Sr₂MgWO₆ (I4/m), -3.6% biaxial strain in the (001) plane, other dimensions held
functional: PBE
mean nearest-neighbour distance: 2.052 angstrom
shortest bond length from W to its first coordination sphere: 1.908 angstrom
longest center-to-vertex distance in the W coordination polyhedron: 1.942 angstrom

Sr2ZrTiO6 (P4/mmm)
functional: mBJ
calculated minimum direct band gap: 3.147 eV

B2 TaRu (Pm-3m)
functional: revPBE
electronic density of states near the Fermi level (within about 0.2 eV): 1.581 states/eV per atom
average band velocity magnitude at EF: 2.962 10⁵ m/s

AgAuBr₂ (R-3m)
functional: PET-OMat-S (machine-learned potential)
formation energy per atom: -0.16 eV/atom

Hg₄SSeTe₂ (Pm)
functional: SevenNet-0 (machine-learned potential)
volume: 33.0 Å³/atom

GaSc₄Al₂N₇ (I4mm)
functional: PET-MAD-S 1.6 (machine-learned potential)
formation energy per atom: -1.64 eV/atom

La₂Mn₃AuSi₄ (P-4m2), +1.5% biaxial strain in the (001) plane, other dimensions held
functional: LDA
spin polarization around the Fermi energy: -18.66 %
half-trace of the in-plane stress tensor (compression negative): 3.739 GPa

WS₂ (P6₃/mmc), +3% biaxial strain in the (0001) plane, other dimensions held
functional: HSE06
calculated energy gap: 1.16 eV
experiment: unstrained WS2 (P63/mmc): band gap 1.4 eV (bulk, indirect)

PbAl2SnO6 (P4/mmm)
functional: PBE
formation energy per atom: -1.81 eV/atom

CdSe (Fm-3m)
functional: r2SCAN
bulk modulus: 70 GPa
experiment: bulk modulus 74 GPa (6-coordinate, high-pressure phase)

Mn₃Al₂O₆ (Cm)
functional: PBE+U
formation energy per atom: -2.52 eV/atom

alpha-Ti (P6₃/mmc), -1% biaxial strain in the (0001) plane
functional: PBEsol
electronic density of states near the Fermi level (within about 0.2 eV): 1.053 states/eV per atom
average band velocity magnitude at EF: 2.770 10⁵ m/s
E(ε) − E(0): 3.350 meV atom⁻¹
half-trace of the in-plane stress tensor (compression negative): -2.105 GPa

BeSO₄ (I-4)
functional: GW (G0W0@PBE)
calculated minimum direct band gap: 10.52 eV

CdZnSeTe (P3m1)
functional: Stillinger-Weber (force field)
volume: 27.8 Å³/atom

rock salt CaTe, -2% uniaxial strain along [001]
functional: PBEsol
lowest zone-center optical phonon frequency (negative if imaginary): 157.2 cm⁻¹

ordered In₀.₅Ga₀.₅Sb (P3m1)
functional: LDA
remark: doubtful
Voigt–Reuss–Hill shear modulus: 19.79 GPa
Hill-averaged Young's modulus: 52.42 GPa
elastic stiffness coefficient c11: 79.52 GPa
elastic stiffness coefficient c12: 37.99 GPa
elastic stiffness coefficient c13: 31.62 GPa
elastic stiffness coefficient c33: 85.51 GPa